Task: estimate the r²SCAN result for the H_i^0 defect in triclinic Mn2CuAs2O8 (space group P-1) (pure-element reservoirs, 26-atom supercell).
Answer: formation energy E_f 0.1 eV

Q: What does r2SCAN+SOC give for tetragonal SrLa2(110) (space group I4/mmm) (t_film = 10.6 Å)?
A: The average DOS within approximately ±0.2 eV of the Fermi level is 1.504 states/eV per atom.

Task: estimate the r2SCAN+D3(BJ)+SOC result for YSc3In4N8 (space group R3m).
Answer: ΔHf -1.1 eV per atom

Task: estimate the r2SCAN-L result for the Ti_Sc defect (site 1 of 3) in orthorhombic MgSc3Pt2 (space group Pmc21) (sublattice concentration 1/12).
Answer: average DOS within approximately ±0.4 eV of the Fermi level 0.816 states/eV per atom